First-principles data

transition-state theory on HSE06-D3(BJ)//r²SCAN+rVV10 predicts that the reaction Ru(tmm)(CO)3 → Ru(tmm)(CO)2* + CO (Ru(tmm)(CO)3 = tricarbonyl(trimethylenemethane)ruthenium) at a full inhibitor layer of aniline (bound by aniline → C6H6N* + H*; 1.7 per nm²) on bare amorphous HfO2 surface (1.19 nm² cell, gas at 10 Pa) (remark: not checked against measurements; an unconfirmed saddle; one patch of a glass that a learned potential made; with estimated vibrations) has an Arrhenius activation energy E_a with the adsorbed state as initial state, T = 250 °C of 2.00 eV, a log10 of the rate constant from the adsorbed state in s⁻¹ at 250 °C of -6.5, a log10 of the rate constant of the reverse reaction in s⁻¹ at 250 °C of 5.9 and a log10 of the reaction probability per surface collision at 250 °C of -16.5.
transition-state theory on r²SCAN+rVV10 predicts that the reaction Ru(tmm)(CO)3 → Ru(tmm)(CO)2* + CO* (Ru(tmm)(CO)3 = tricarbonyl(trimethylenemethane)ruthenium) at a full inhibitor layer of iodoethane (bound by EtI → C2H5* + I*; 1.7 per nm²) on bare (100) face of TiN (1.78 nm² cell, gas at 10 Pa) (remark: not checked against measurements; an unconfirmed saddle; its electronic state is in doubt; with estimated vibrations) has an Arrhenius activation energy E_a with the adsorbed state as initial state, T = 250 °C of 1.24 eV, a log10 of the prefactor of the reaction from the adsorbed state in s⁻¹ at 250 °C of 13.1, a log10 of the rate constant from the adsorbed state in s⁻¹ at 250 °C of 1.1 and a log10 of the site-normalised forward rate (s⁻¹) at 250 °C, reverse step neglected of -0.4.
transition-state theory on HSE06-D3(BJ)//r²SCAN+rVV10 gives the reaction O-H* + Hf(NMe2)4 → O-Hf(NMe2)3* + HNMe2 (Hf(NMe2)4 = tetrakis(dimethylamido)hafnium) at a full inhibitor layer of (dimethylamino)dimethyl(octyl)silane (bound by SiMe2(nOct)(NMe2) + H* → SiC10H23* + C2H7N; 2.8 per nm²), less one molecule per cell, on amorphous SiO2 with 4.1 OH per nm² (1.45 nm² cell, gas at 10 Pa) (remark: not checked against measurements; one patch of a glass that a learned potential made; the reference layer relaxed to a lower form; the slab has a lower form; with estimated vibrations) an Arrhenius activation energy E_a with the adsorbed state as initial state, T = 250 °C of 0.72 eV, a log10 of the rate constant from the adsorbed state in s⁻¹ at 250 °C of 1.9, a log10 of the rate constant of the reverse reaction in s⁻¹ at 250 °C of 2.4 and a log10 of the reaction probability per surface collision at 250 °C of -10.1.
transition-state theory on rev-vdW-DF2//r²SCAN+rVV10 gives the reaction C8H20NSi* + H2O → SiMe2(nBu)(NMe2) + OH* at a full inhibitor layer of butyl(dimethylamino)dimethylsilane (bound by SiMe2(nBu)(NMe2) → SiC8H20N* + ½ H2; 2.0 per nm²) on W(110) (clean surface) (1.48 nm² cell, gas at 10 Pa) (remark: r2SCAN+rVV10 missed its lab check on layers' densities and losses; a higher saddle may lie on the way) an Arrhenius activation energy E_a with the adsorbed state as initial state, T = 250 °C of 0.57 eV, a log10 of the rate constant from the adsorbed state in s⁻¹ at 250 °C of 6.0, a log10 of the rate constant of the reverse reaction in s⁻¹ at 250 °C of -1.6 and a log10 of the reaction probability per surface collision at 250 °C of -9.0.
transition-state theory on optB88-vdW//r²SCAN+rVV10 predicts that the reaction Hf(NMe2)4 → C8H23HfN4* + H* (by C-H scission; Hf(NMe2)4 = tetrakis(dimethylamido)hafnium) at a full inhibitor layer of phenol (bound by phenol → C6H5O* + ½ H2; 2.5 per nm²), less one molecule per cell, on bare Ru(0001) (1.57 nm² cell, gas at 10 Pa) (remark: not checked against measurements; an unconfirmed saddle; with estimated vibrations) has an Arrhenius activation energy E_a with the adsorbed state as initial state, T = 250 °C of 0.52 eV, a log10 of the rate constant from the adsorbed state in s⁻¹ at 250 °C of 3.6, a log10 of the rate constant of the reverse reaction in s⁻¹ at 250 °C of 7.3 and a log10 of the reaction probability per surface collision at 250 °C of -5.0.
transition-state theory on r²SCAN+rVV10 predicts that the reaction [C3H3N2]* + Ru(tmm)(CO)3 → [C3H3N2]Ru(tmm)(CO)2* + CO (Ru(tmm)(CO)3 = tricarbonyl(trimethylenemethane)ruthenium) at a full inhibitor layer of imidazole (bound by imidazole → C3H3N2* + ½ H2; 6.1 per nm²), less one molecule per cell, on bare Cu(111) (1.48 nm² cell, gas at 10 Pa) (remark: not checked against measurements; a higher saddle may lie on the way; a spectator ligand has slipped on or left its metal; an unconfirmed saddle; with estimated vibrations) has an Arrhenius activation energy E_a with the adsorbed state as initial state, T = 250 °C of 2.33 eV, a log10 of the prefactor of the reaction from the adsorbed state in s⁻¹ at 250 °C of 12.6, a log10 of the rate constant from the adsorbed state in s⁻¹ at 250 °C of -9.8, a log10 of the rate constant of the reverse reaction in s⁻¹ at 250 °C of 1.7 and a log10 of the reaction probability per surface collision at 250 °C of -22.8.